Computed values

* Sr2Na4SeS3 (Cm): PBEsol+D3(BJ) (remark: doubtful: it includes the strain energy of another functional's geometry) mixing enthalpy with respect to P-3m1 SrNa2S2 and P-3m1 SrNa2Se2 3.769 meV/atom
* GdCoC2 (Cc): DFT-r2SCAN near-Fermi-level density of states (DOS, window half-width ≈ 0.4 eV) 0.296 states/eV per atom, spin polarization near the Fermi level 20.93 %, maximum site-projected spin moment 7.017 μB
* Ag2HfS2Se (C2/m, monoclinic): DFT-PBEsol ΔEf -0.74 eV atom⁻¹
* lithium azide (LiN3) (C2/m, monoclinic), (010) surface plane, 6.6 Å thick film: r2SCAN+rVV10 surface energy per unit area 0.35 J/m2
* magnesium mercury zinc telluride (Mg2Hg3Zn2Te7) (P1, triclinic), Al substituting for Zn (site 1 of 2), 1 of 4 replaced: AM05 calculated largest energy gap near the Fermi level 0.435 eV, calculated HOMO-LUMO gap 0.000 eV
* intermetallic Sr2Pd2Bi3 (C2/m, monoclinic): PET-MAD-S 1.6 (machine-learned potential) (remark: without LO-TO splitting) maximum zone-center phonon frequency (no LO-TO splitting) 124 cm^-1
* intermetallic LaNiRhSn2 (P4/nmm, tetragonal), (100) surface plane, 6.6 Å thick film: DFT-r2SCAN mean nearest-neighbour distance 2.669 Å, film thickness (nucleus to nucleus) 4.876 Å, shortest interatomic distance 2.442 Å
* SnTe2 (P-3m1), (11-20) surface, 10.7 Å film: rev-vdW-DF2 surface energy per unit area 0.44 J/m2
* Ti2Pt3Cu3 (R32), (10-10) surface, 10.1 Å film: HSE12s (remark: doubtful: it includes the strain energy of another functional's geometry) surface energy per unit area 1.98 J/m2
* K2Na2SeTe (P4mm, tetragonal): DFT-r2SCAN atomic volume 31.7 Å³ per atom
* CoNi (P-6m2), (11-20) surface, 3.7 Å film: PBEsol+DMFT largest persistent d-electron local moment in the paramagnet 1.684 μB, largest equal-time local magnetic moment of any d shell 1.899 μB
* cesium yttrium cadmium bromide (CsYCdBr6) (P312, trigonal), (11-20) surface plane, 7.2 Å thick film: DFT-HSE06 mean nearest-neighbour distance 2.746 Å, film thickness (nucleus to nucleus) 7.191 Å, shortest interatomic distance 2.578 Å
* barium nickel ruthenium germanide (BaNiRuGe2) (I-4m2, tetragonal), (100) surface plane, 8.1 Å thick film: HSE03 calculated E_gap 0.00 eV
* lithium palladium bromide (Li2PdBr6) (P-31m, trigonal), nanosheet, 2L: r2SCAN+D3(BJ) electron affinity 5.94 eV
* cobalt palladium silicide (Co2PdSi2) (P4/mbm, tetragonal), (100) surface plane, 9.9 Å thick film: r2SCAN+rVV10 (remark: doubtful: the cells may be in different spin or electronic states, so their differences needn't come from the stated change) near-Fermi-level density of states (DOS, window half-width ≈ 0.2 eV) 0.650 states/eV per atom
* intermetallic Sc3VRu4 (P4/mmm, tetragonal), Nb substituting for Sc (14-fold site), 1 of 12 replaced: DFT-r2SCAN unit cell dimension a 3.124 Å, length of lattice vector c 12.69 Å, average distance from the dopant site to its 14 nearest neighbors 2.896 Å, ΔV/V (per-atom volumes) -0.087 %
* Ti3CAs (Cmcm): DFT-PBEsol ΔEf -1.00 eV atom⁻¹
* Sn2GeTe3Se (Cm, monoclinic): DFT-r2SCAN near-Fermi-level density of states (DOS, window half-width ≈ 0.4 eV) 0.366 states/eV per atom, isotropic shear modulus μ (Hill approximation) 15.29 GPa, Young's modulus E in the Hill approximation 40.13 GPa, Γ-point frequency of the computational cell's topmost phonon branch 183.0 cm^-1, mixing enthalpy with respect to C2/m Sn2GeTe4 and C2/m Sn2GeSe4 -0.725 meV/atom, Poisson's ratio νH in the Hill approximation 0.312
* intermetallic Pd2Au3In (Fddd, orthorhombic): DFT-HSE06 ΔEf -0.34 eV atom⁻¹
* titanium aluminum antimonide (Ti5AlSb2) (I4/mcm, tetragonal), (101) surface plane, 9.2 Å thick film: DFT-r2SCAN mean nearest-neighbour distance 2.720 Å, film thickness (nucleus to nucleus) 7.935 Å, shortest interatomic distance 2.633 Å
* AlAsSiS, Ga substituting for Al in a sheet, 1 of 12 replaced: GAM (remark: doubtful: it includes the strain energy of another functional's geometry) substitution energy -0.64 eV
* intermetallic AuAg2Sn (I-4m2, tetragonal): DFT-HSE06 calculated E_gap 0.00 eV
* intermetallic MgPt2Ga (P4/mmm, tetragonal), neutral Mg on the Pt site, 32-site supercell: HLE17 near-Fermi-level density of states (DOS, window half-width ≈ 0.4 eV) 0.331 states/eV per atom
* rubidium sodium aluminum hydride (Rb2NaAlH6) (Fm-3m, cubic), neutral native H interstitial, 40-atom supercell, elemental reference states: PET-OMat-S (machine-learned potential) formation energy E_f 1.55 eV